Calculated properties

When tetragonal AgLaPt (space group P4/nmm) (same cell size and shape as MgLaPt) is calculated with rVV10, the mean density of states in a window of roughly ±0.2 eV centred on EF is 0.486 states/eV per atom. We ran DFT-r2SCAN on tetragonal Ti3Ge (space group I4/mmm) and found that its mean density of states in a window of roughly ±0.2 eV centred on EF is 0.876 states/eV per atom, its average Fermi velocity is 2.723 10⁵ m/s, its isotropically averaged Drude plasma energy is 3.717 eV, its ħω_p,ab is 3.997 eV, its ħω_p,c is 3.082 eV and its (ρλ)_avg over directions is 12.31 10⁻¹⁶ Ω m². When cubic niobium-tin (under uniaxial strain of +1.6% in the [001] direction) is calculated with DFT-HSE06, the mean density of states in a window of roughly ±0.2 eV centred on EF is 0.935 states/eV per atom. We ran r2SCAN+SOC on tetragonal Zr2WSi2 (space group P4/mbm) and found that its mean density of states in a window of roughly ±0.2 eV centred on EF is 0.278 states/eV per atom. When tetragonal NbPd2 (space group I4/mmm) is calculated with DFT-r2SCAN, the mean density of states in a window of roughly ±0.2 eV centred on EF is 0.619 states/eV per atom and the average Fermi velocity is 3.648 10⁵ m/s. When tetragonal BaCoCu2O4 (space group P4/mmm) (same cell size and shape as SrCoCu2O4) is calculated with mTASK, the mean density of states in a window of roughly ±0.2 eV centred on EF is 0.276 states/eV per atom, the DOS spin polarization near EF is 43.32 % and the highest spin moment of any atom is 2.037 Bohr magnetons. When tetragonal dinickel boride (space group I4/mcm) (pressure: 1.5 GPa) is calculated with DFT-HSE06, the mean density of states in a window of roughly ±0.2 eV centred on EF is 0.372 states/eV per atom. We ran LAK on tetragonal Zr4PtCu (space group I422) and found that its mean density of states in a window of roughly ±0.2 eV centred on EF is 0.951 states/eV per atom.